crystal  case  method  remark  H_rel (298 K, separated reactants as zero) [kJ mol⁻¹]
the reactant complex of the gas-phase reaction MoOF4 + HOSiH2OSiH2OH → MoO(OSiH2OSiH2OH)F3 + HF  singlet; path: proton relay through the neighboring OH; second reactant: a molecular model of a pair of neighbouring silanols; surface modeled: silica  PBE0-D3(BJ)//ωB97X-D3(BJ)  not checked against measurements  -71.9
W(C2H5)Cl5···Al(C2H5)2Cl product complex formed by gas-phase ligand exchange between WCl6 and Al(C2H5)3  multiplicity = 1  PW6B95-D3(BJ)//ωB97X-D3(BJ)  not checked against measurements  -140.4
intermediate in the gas-phase reaction RhCl(CO)2 + Si2Cl6 → Rh(SiCl3)(CO)2 + SiCl4  singlet, with only the breaking Rh–Cl and forming Rh–Si bonds present among the reacting bonds  PW6B95-D3(BJ)//ωB97X-D3(BJ)  not checked against measurements  -125.7
reactant-side complex in the gas-phase protolytic ligand exchange MoCl5 + HN(CH3)2 → Mo(N(CH3)2)Cl4 + HCl  doublet spin state  PBE0-D3(BJ)//ωB97X-D3(BJ)  not checked against measurements  -114.6
the reactant complex of the gas-phase ligand exchange WOF4 + SiH2Cl2 → WOClF3 + SiH2ClF  singlet  ωB97M-V//ωB97X-D3(BJ)  not checked against measurements  -29.2
precursor complex for gas-phase formation of MoH(BH2O)Cl4 by addition of MoOCl4 and BH3  multiplicity = 1  ωB97M-V//ωB97X-D3(BJ)  not checked against measurements  -36.9
the reactant complex of the gas-phase protolysis RhCl(CO)2 + (CH3)2NNH2 → Rh(CH3N(CH3)NH)(CO)2 + HCl  singlet  r2SCAN-D4//ωB97X-D3(BJ)  not checked against measurements  -161.1
reactant complex for gas-phase oxidative addition of HCl to Ru(CO)3 to give RuHCl(CO)3  multiplicity = 1  r2SCAN-D4//ωB97X-D3(BJ)  not checked against measurements  -73.1
the reactant complex of the gas-phase oxidative addition Ir(acac) + SiH2Cl2 → Ir(SiH2Cl)(acac)Cl  singlet; acac: acetylacetonate  PW6B95-D3(BJ)//ωB97X-D3(BJ)  not checked against measurements  -90.2
pre-reaction complex of the gas-phase protolysis NbF5 + H2O2 → Nb(OOH)F4 + HF  multiplicity = 1  r2SCAN-D4//ωB97X-D3(BJ)  not checked against measurements  -72.9
the reactant complex of the gas-phase reaction HN(CH3)2 + SiCl(OSiH3)3 → HCl + Si(OSiH3)3(N(CH3)2)  singlet; second reactant: a molecular model of a chloride; surface modeled: silica  r2SCAN-D4//ωB97X-D3(BJ)  not checked against measurements  -26.4
reactant complex of the gas-phase ligand exchange MoCp2Cl2 + AlH3 → MoHCp2Cl + AlH2Cl  multiplicity = 1  r2SCAN-D4//ωB97X-D3(BJ)  not checked against measurements  -109.8
intermediate species in the vapor-phase oxidative addition Co(CO)3 + SiH2Cl2 → CoH(SiHCl2)(CO)3  doublet, with both the old and the new bonds, off the path  PW6B95-D3(BJ)//ωB97X-D3(BJ)  not checked against measurements  -34.8
product-complex minimum on the gas-phase potential energy surface for Al(CH3)3 + SiCl(OSiH3)3 → Al(CH3)2Cl + Si(CH3)(OSiH3)3  singlet; second reactant: a molecular model of a chloride; surface modeled: silica  ωB97M-V//ωB97X-D3(BJ)  not checked against measurements  -164.4
reactant complex of the gas-phase reaction Si(CH3)2(N(CH3)2)2 + cyclo[OSiH2OSiH2] → Si(CH3)2(N(CH3)2)(OSiH2OSiH2N(CH3)2)  singlet; second reactant: a molecular model of a siloxane ring of two Si; surface modeled: silica  PBE0-D3(BJ)//ωB97X-D3(BJ)  not checked against measurements  -54.7
reactant complex of the gas-phase oxidative addition NbCp(CO)3 + HCl → NbHCpCl(CO)3  multiplicity = 1  r2SCAN-D4//ωB97X-D3(BJ)  not checked against measurements  -56.1
TaHCl4···AlH2Cl product complex formed by gas-phase ligand exchange between TaCl5 and AlH3  multiplicity = 1  r2SCAN-D4//ωB97X-D3(BJ)  not checked against measurements  -147.1
reactant complex of the gas-phase oxidative addition Ir(acac) + H2O → IrH(acac)(OH)  singlet; acac: acetylacetonate  r2SCAN-D4//ωB97X-D3(BJ)  not checked against measurements  -108.4
reactant-side complex (Al(CH3)3 + Si(OCH3)(OSiH3)3 → Al(CH3O)(CH3)2 + Si(CH3)(OSiH3)3, gas phase)  singlet; second reactant: a molecular model of a methoxy group; surface modeled: silica  r2SCAN-D4//ωB97X-D3(BJ)  not checked against measurements  -76.4
reactant complex (RC) for the ligand-exchange reaction SnCl2 + Zn(C2H5)2 → Sn(C2H5)Cl + Zn(C2H5)Cl in the gas phase  multiplicity = 1  PW6B95-D3(BJ)//ωB97X-D3(BJ)  not checked against measurements  -40.3
the product complex of the gas-phase ligand exchange InF3 + Al(C2H5)3 → In(C2H5)F2 + Al(C2H5)2F  singlet  ωB97M-V//ωB97X-D3(BJ)  not checked against measurements  -367.7
intermediate in the addition reaction MoO2Br2 + HCHO → Mo(HCOO)(OH)Br2 in the gas phase  singlet, whose only reacting bonds are the old H-C and the new C-O  PW6B95-D3(BJ)//ωB97X-D3(BJ)  not checked against measurements  4.0
reactant complex of the gas-phase reaction Si(CH3)2(N(CH3)2)2 + B(OH)(OSiH3)2 → Si(CH3)2(N(CH3)2)(OB(OSiH3)2) + HN(CH3)2  singlet; second reactant: a molecular model of boron's hydroxyl; surface modeled: silica  r2SCAN-D4//ωB97X-D3(BJ)  not checked against measurements  -43.6
reactant complex of the gas-phase reaction Si(CH3)2(N(CH3)2)2 + Si(OH)(NH2)3 → Si(CH3)2(N(CH3)2)(OSi(NH2)3) + HN(CH3)2  singlet; second reactant: a molecular model of a silanol on nitride; surface modeled: silicon nitride  r2SCAN-D4//ωB97X-D3(BJ)  not checked against measurements  -37.2
the reactant complex of the gas-phase abstraction Ni(dmap)2 + OH → Ni(CH3N(CH3)CHCH(CH3)O)(dmap) + H2O  doublet; dmap: 1-dimethylamino-2-propoxide  PBE0-D3(BJ)//ωB97X-D3(BJ)  not checked against measurements  -140.5
Zr(CH3)Cl3···Al(CH3)2Cl product complex formed by gas-phase ligand exchange between ZrCl4 and Al(CH3)3  multiplicity = 1  PBE0-D3(BJ)//ωB97X-D3(BJ)  not checked against measurements  -77.7
reactant complex (RC) for the ligand-exchange reaction CuCl + SiH2I2 → CuI + SiH2ClI in the gas phase  multiplicity = 1  r2SCAN-D4//ωB97X-D3(BJ)  not checked against measurements  -124.4
product complex of the gas-phase ligand exchange Cu(dmap)2 + Si2H6 → CuH(dmap) + CH3N(CH3)CH2CH(CH3)OSiH2SiH3  doublet; dmap: 1-dimethylamino-2-propoxide  r2SCAN-D4//ωB97X-D3(BJ)  not checked against measurements  -25.8
product complex of the gas-phase protolysis Mo(CH2CHCH2)Cp(CO)2 + CH3OH → Mo(CH3O)Cp(CO)2 + CH3CHCH2  multiplicity = 1  PBE0-D3(BJ)//ωB97X-D3(BJ)  not checked against measurements  14.6
reactant complex of the gas-phase abstraction Ir(EtCp)(chd) + OH → Ir(cyclo[C(CH2CH2)CHCHCHCH])(chd) + H2O  doublet; chd: 1,3-cyclohexadiene  PBE0-D3(BJ)//ωB97X-D3(BJ)  not checked against measurements  -61.0
product complex of the gas-phase ligand exchange Ir(MeCp)(cod) + Al(CH3)3 → Ir(CH3)(cod) + Al(MeCp)(CH3)2  singlet; cod: 1,5-cyclooctadiene  PW6B95-D3(BJ)//ωB97X-D3(BJ)  not checked against measurements  4.5
product complex of the gas-phase reaction Al(CH3CH(CH3)O)(CH3)2 + HOSiH2OSiH2OH → Al(OSiH2OSiH2OH)(CH3)2 + CH3CH(CH3)OH  singlet; second reactant: a molecular model of a pair of neighbouring silanols; surface modeled: silica  r2SCAN-D4//ωB97X-D3(BJ)  not checked against measurements  -163.0